Formula  Symmetry  Case  Functional  Remark  Substitution energy [eV]
tetragonal iron indium oxide (FeIn2O4)  I41/amd  antimony-for-iron substitution (Sb_Fe), on 1 of 4 sublattice sites  r2SCAN  doubtful: it includes the strain energy of another functional's geometry  1.7
orthorhombic potassium sodium palladium selenide (KNaPdSe2)  Cmc21  silver-for-palladium substitution (Ag_Pd), on 1 of 6 sublattice sites  r2SCAN  -  1.0
monoclinic Np-Al compound NpAl4  C2/c  nickel-for-aluminum substitution (Ni_Al) (12-fold site), on 1 of 24 sublattice sites  BEEF-vdW  not the ground state; doubtful: it includes the strain energy of another functional's geometry  0.6
monoclinic lead tin sulfide (Pb4SnS5)  C2/m  phosphorus-for-sulfur substitution (P_S) (next to 5 Pb and 1 Sn), on 1 of 15 sublattice sites  r2SCAN  doubtful  1.4
triclinic sodium indium antimonide (NaInSb)  P1  arsenic-for-antimony substitution (As_Sb) (8-fold site), on 1 of 12 sublattice sites  r²SCAN+SOC  doubtful: it includes the strain energy of another functional's geometry  -0.2
hexagonal Cu-Zn-Ga compound Cu6ZnGa  P-6m2  gold-for-copper substitution (Au_Cu) (site 1 of 2), on 1 of 18 sublattice sites  r2SCAN  -  0.0
trigonal Y3SeS2  P-3m1  lanthanum-for-yttrium substitution (La_Y) (next to 6 S), on 1 of 12 sublattice sites  r2SCAN  -  -0.3
Nb3Ir  Pm-3n  Cr substituting for Nb, 1 in 24  mBEEF  doubtful: it includes the strain energy of another functional's geometry  0.9
monoclinic vanadium cadmium chloride (V2CdCl6)  C2/m  chromium-for-vanadium substitution (Cr_V), on 1 of 6 sublattice sites  r²SCAN+rVV10  not the ground state  1.1
Pt3CuAl8  C2/m  Au substituting for Pt (site 2 of 2), 1 in 9  PBEsol  doubtful  1.2
trigonal Sn3Ge2Si7  P3m1  phosphorus-for-silicon substitution (P_Si) (site 7 of 7), on 1 of 21 sublattice sites  SevenNet-0 (machine-learned potential)  -  -0.3
ZnGeO3  Pnma  Pb substituting for Ge, 1 in 8  PET-OMAD-S+D3(BJ) (machine-learned potential)  -  3.5